Computed values

compound	space group	system	method	remark	surface energy [J/m2]
Mn3N (11-20)	P-6m2	6.4 Å thick layer	GGA-PBEsol	doubtful	3.7
Co2Ni3	I4/mmm	(110) surface, 5.2 Å film	r²SCAN	doubtful: it includes the strain energy of another functional's geometry	2.5
HfRhPtIn	I-4m2	(100) surface, 8.4 Å film	GGA-PBEsol	-	1.8
Co3Al4	R-3m	(0001) surface, 12.8 Å film	GGA-PBEsol	-	1.9
CoNi3Pd3 (11-20)	R3m	6.5 Å thick layer	GGA-PBEsol	-	2.1
CdHg3Te5Zn (11-20)	R3m	6.8 Å thick layer	PET-OMat-S (machine-learned potential)	-	0.1
La2SnO	P4/nmm	(001) surface, 9.2 Å film	SOGGA	doubtful: it includes the strain energy of another functional's geometry	0.5
Cu2S3Si (100)	Cmc2_1	5.4 Å thick layer	PET-MAD-S 1.6+D3(BJ) (machine-learned potential)	-	0.5
Nb4VSn2	R-3m	(10-11) surface, 8.0 Å film	HSE	doubtful: it includes the strain energy of another functional's geometry	2.3
Mn2SiW (110)	Fm-3m	4.1 Å thick layer	r2SCAN+SOC	doubtful: it includes the strain energy of another functional's geometry	2.3
Zr2MoAu	P4/mmm	(110) surface, 7.2 Å film	optB88-vdW	doubtful: it includes the strain energy of another functional's geometry	1.9
MoTa6 (10-11)	R-3	8.2 Å thick layer	HISS	doubtful: it includes the strain energy of another functional's geometry	3.2